Task: estimate the r2SCAN+rVV10 result for Ba2LuPdO6 (space group Fm-3m, #225).
Answer: N(E) within ~0.2 eV of EF 0.945 states/eV per atom

Task: estimate the r2SCAN+SOC result for HfTiCN (space group R3m) (at 7.5 GPa).
Answer: N(E) within ~0.2 eV of EF 0.282 states/eV per atom

Task: estimate the HISS+SOC result for Ba2Al4Si3Ge (space group P-4m2).
Answer: N(E) within ~0.2 eV of EF 0.281 states/eV per atom

Task: estimate the hybrid DFT (HSE06) result for Li2Hg2PSb (space group R3m) (-1.5% uniaxial strain along [1-100]).
Answer: N(E) within ~0.2 eV of EF 0.032 states/eV per atom, E_strain 0.958 meV atom⁻¹ and tension-positive uniaxial stress -0.943 GPa

Task: estimate the hybrid DFT (HSE06) result for HfTiAl6 (space group P4/mmm).
Answer: N(E) within ~0.2 eV of EF 0.504 states/eV per atom

Q: What does SOGGA11 give for Cu4As (space group I4/m, #87) (-1.2% uniaxial strain along [110])?
A: The N(E) within ~0.2 eV of EF is 0.328 states/eV per atom, the E_strain is 0.624 meV atom⁻¹ and the tension-positive uniaxial stress is -0.871 GPa.

Q: What does r2SCAN+SOC give for Ti3N (space group P6322) (remark: doubtful: the average over energy may be far from the value at the Fermi level itself, and can even change the other way)?
A: The N(E) within ~0.2 eV of EF is 0.473 states/eV per atom.

Q: What does DFT (r2SCAN) give for CaIn2SiGe (space group C2/m)?
A: The N(E) within ~0.2 eV of EF is 0.103 states/eV per atom.